DFT results

harmonic transition-state theory on RPBE//rev-vdW-DF2 gives the surface reaction SiCl2F2* → SiCl2F* + F* over ZrSi2(021), Si-terminated, axes c < a < b (remark: DFT didn't follow the whole path) a log10(k_rev/s⁻¹) at 300 °C, per site at unit coverages of -0.4 and a base-10 logarithm of the reactive sticking coefficient at 300 °C of -14.4.
harmonic transition-state theory on rev-vdW-DF2 predicts that the reaction Ir(EtCp)(chd)* + O* → Ir(chd)* + cyclo[C(CH2CH3)(O)CHCHCHCH]* on Ir(100) (chd: 1,3-cyclohexadiene) (remark: this method missed its lab check on barriers; DFT didn't follow the whole path) has a log10(k_rev/s⁻¹) at 300 °C, per site at unit coverages of -19.2.
harmonic transition-state theory on r²SCAN+rVV10//rev-vdW-DF2 gives the reaction SiHCH2CHCH2* → CH2CHCH2* + SiH* on Co/Si-terminated CoSi2(110) (remark: the same calculation in rev-vdW-DF2 missed its lab check on barriers) a log10(k_rev/s⁻¹) at 300 °C, per site at unit coverages of 1.4.
harmonic transition-state theory on optB88-vdW//rev-vdW-DF2 predicts that the formation of SiH3SiH2* and H* from Si2H6* on the Co/Si-terminated CoSi(100) slab with Cl preadsorbed at an areal density of 8.5 nm⁻² (surface cell area 1.17 nm²) (remark: the same calculation in rev-vdW-DF2 missed its lab check on clean surfaces' barriers; the surface itself rearranges; the layer rearranges into a higher form than its reference, and a lower one may exist) has a log10(k_rev/s⁻¹) at 300 °C, per site at unit coverages of 12.2.
harmonic transition-state theory on rev-vdW-DF2 predicts that the reaction Rh(chd)* + O* → Rh(cyclo[CH2CHCHCHCHCH])* + OH* on Rh(211) (chd: 1,3-cyclohexadiene) (remark: this method missed its lab check on barriers; an adsorbate's ring lies on the surface, and has nearly left its metal) has a log10(k_rev/s⁻¹) at 300 °C, per site at unit coverages of -1.7.
harmonic transition-state theory on r²SCAN+rVV10//rev-vdW-DF2 predicts that the surface reaction Si3H8* → SiH3SiH2SiH2* + H* on silicon-terminated tetragonal MoSi2(112) precovered with 1.8 C6H6/nm² (surface cell area 1.65 nm²) (remark: the same calculation in rev-vdW-DF2 missed its lab check on clean surfaces' barriers; an adsorbed state may be short-lived) has a log10(k_rev/s⁻¹) at 300 °C, per site at unit coverages of 0.2.
harmonic transition-state theory on optB88-vdW//rev-vdW-DF2 predicts that the reaction Co(tmeda)(C2H5)Cl* + H* → Co(tmeda)Cl* + C2H6* on Co(0001) (tmeda: tetramethylethylenediamine) (remark: the same calculation in rev-vdW-DF2 missed its lab check on barriers; a pose with a barely broken bond is lower; the barrier may be far too high, as the path may not begin at the reactant's lowest pose; further bonds break past the saddle) has a log10(k_rev/s⁻¹) at 300 °C, per site at unit coverages of -6.9.
harmonic transition-state theory on r²SCAN+rVV10//rev-vdW-DF2 predicts that the reaction Ni(cyclo[C(CHCH3)CHCHCHCH])* → Ni* + cyclo[C(CHCH3)CHCHCHCH]* on Al-terminated Ni2Al3(10-11) (remark: the same calculation in rev-vdW-DF2 missed its lab check on barriers; the surface itself rearranges; a lower minimum than the products' lies just after the saddle) has a log10(k_rev/s⁻¹) at 300 °C, per site at unit coverages of 6.8.
harmonic transition-state theory on rev-vdW-DF2 gives SiBrI3(ads) → SiBrI2(ads) + I(ads) on HfSi(210) (Si termination, b < c < a setting) (remark: this method missed its lab check on barriers; it probably has a faster way to split; a reactant or product has no intact minimum) a log10(k_rev/s⁻¹) at 300 °C, per site at unit coverages of 10.8.
harmonic transition-state theory on rev-vdW-DF2 predicts that the reaction Sc(cyclo[CCHCHCHCH])(Me-amd)(Cp)* → Sc(Me-amd)(Cp)* + cyclo[CCHCHCHCH]* on Sc/Si-terminated ScSi(010) (axes c < a < b) (Me-amd: N,N'-dimethylacetamidinate) (remark: this method missed its lab check on barriers; the saddle is mainly another motion than the bond's breaking) has a log10(k_rev/s⁻¹) at 300 °C, per site at unit coverages of 9.2.
harmonic transition-state theory on r²SCAN+rVV10//rev-vdW-DF2 predicts that the reaction H2* → 2 H* on Al-terminated RuAl(100) precovered with 3.7 N(CH3)2 per nm² (1.07 nm² cell) (remark: the same calculation in rev-vdW-DF2 missed its lab check on clean surfaces' barriers; the layer has a lower arrangement that the search missed; counts from the reactant's rearranged layer) has a log10(k_rev/s⁻¹) at 300 °C, per site at unit coverages of -0.7 and a log10 of the unblocked reaction probability per gas-surface encounter at 300 °C (no blocking by the layer) of -9.1.
harmonic transition-state theory on optB88-vdW//rev-vdW-DF2 gives Ni(tmeda)Cl2(ads) + AlH(CH3)2(ads) → Ni(tmeda)Cl(ads) + AlH(CH3)2Cl(ads) on NiAl(100) with Al termination (tmeda: tetramethylethylenediamine) (remark: the same calculation in rev-vdW-DF2 missed its lab check on barriers; a bond is so stretched that an adsorbate may be little more than its pieces; the barrier may be far too high, as the path may not begin at the reactant's lowest pose; only an estimate, as no saddle converged) a log10(k_rev/s⁻¹) at 300 °C, per site at unit coverages of 8.5.